We ran r2SCAN on a MgPb₃S₃Se(010) slab (Cm) (film 8.2 angstroms in thickness) and found that its VBM depth below vacuum is 4.96 eV.
We ran HSE06+D3 on a 2D slab of Sc₂BiSbTe₆ (Cm) (1-layer) (remark: doubtful) and found that its VBM depth below vacuum is 5.52 eV.
We ran r2SCAN+rVV10 on Ni_{Sn} in orthorhombic SnS (Pnma) (1 of 16 replaced) (remark: doubtful: it includes the strain energy of another functional's geometry) and found that its ΔE_sub is 1.19 eV.
We ran HSE06 on a SrHOI(11-20) slab (P6₃mc) (film 6.3 angstroms in thickness) and found that its calculated VBM–CBM gap is 4.77 eV.
We ran PBEsol on CaYPS (R3m) and found that its arithmetic mean of the Voigt and Reuss shear moduli is 49.19 GPa, its aggregate Young's modulus Y (VRH) is 119.9 GPa, its c11 is 137.0 GPa, its c12 is 36.01 GPa, its c13 is 43.24 GPa and its c33 is 120.2 GPa.
When neutral Vac_{P} (next to 4 S) in LaTl₂P₂S₇ (C2/m) (24-atom supercell) is calculated with HSE06, the calculated energy of the lowest unoccupied state relative to the highest occupied state is 0.000 eV.
When neutral Vac_{Ge} in Mn₆BGe₂ (P31m) (27-atom supercell) is calculated with PBEsol+DMFT, the largest screened d-shell local moment in the paramagnetic phase is 3.293 μ_B and the largest instantaneous d-shell moment m_inst is 3.507 μ_B.
We ran PBEsol on Ag₂Sn (P-62m) and found that its density of electronic states g(E) within roughly 0.4 eV on either side of the Fermi level is 0.305 states/eV per atom.
When a Ba₂Pt₂In(100) slab (C2/c) (film 10.1 angstroms in thickness) is calculated with HSE06, the calculated VBM–CBM gap is 0.00 eV.
When a 2D slab of PtSe₂Br₂ (C2/m) (3-layer slab) is calculated with rVV10, the calculated VBM–CBM gap is 0.77 eV.
We ran MGGAC on a TiAuAl(110) slab (I4mm) (film 4.1 angstroms in thickness) and found that its density of electronic states g(E) within roughly 0.2 eV on either side of the Fermi level is 1.262 states/eV per atom.
When the (110) surface of AlVO4 (Cmcm) (13.6 Å film) is calculated with r2SCAN-L, the VBM depth below vacuum is 7.65 eV.
We ran HSEsol on an InAlBP₃(010) slab (Imm2) (film 3.7 angstroms in thickness) and found that its calculated minimum vertical band gap is 1.685 eV.
In experiments on bulk VNi2Al (Heusler, Fm-3m), the band gap is 0 eV (a metal, no gap). When a VNi₂Al(110) slab (P4/mmm) (film 5.6 angstroms in thickness) is calculated with LDA, the calculated VBM–CBM gap is 0.00 eV.
We ran r2SCAN+rVV10 on Al_{Mn} in RbK₂Mn₂F₇ (I4/mmm) (1 of 4 replaced) (remark: not the ground state; doubtful: the moment doesn't fit the electron count, so bands are partly filled on this k-mesh) and found that its total spin moment per cell is 14.59 μ_B and its largest local spin magnetic moment μ_spin is 4.370 μ_B.
Measurements on TbPd2Ge2 (I4/mmm) find an ordered moment of 8.4 μB (for Tb). We ran r2SCAN on TbPd2Ge2 (I4/mmm) and found that its density of electronic states g(E) within roughly 0.2 eV on either side of the Fermi level is 0.661 states/eV per atom, its spin polarization near the Fermi level is -32.19 % and its largest local spin magnetic moment μ_spin is 6.007 μ_B.